Simulation summary

RbTeF6 in R-3m / DFT (r2SCAN) / ⟨q_Bader⟩(Rb): 0.94 e / ⟨q_Bader⟩(Te): 3.22 e / ⟨q_Bader⟩(F): -0.69 e